Simulation summary

- RuFe2Ga (space group F-43m), neutral Ru-on-Fe antisite (next to 4 Fe and 4 Ru), 32-atom cell: r²SCAN average outward displacement of the defect's nearest neighbors 0.034 Å, max. displacement of host atoms 0.038 Å
- Cu₂InAlO₄ (space group C2/m), neutral Al vacancy, supercell size: 32 atoms: r²SCAN average outward displacement of the defect's nearest neighbors 0.259 Å, max. displacement of host atoms 0.424 Å
- Mo₂RhPt (space group P4/mmm), neutral Pt-on-Mo antisite, supercell size: 32 atoms: r²SCAN average outward displacement of the defect's nearest neighbors 0.022 Å, max. displacement of host atoms 0.043 Å
- ThPtAl (space group P31m), neutral Pt vacancy (6-fold site), supercell size: 54 atoms: r²SCAN average outward displacement of the defect's nearest neighbors -0.010 Å, max. displacement of host atoms 0.105 Å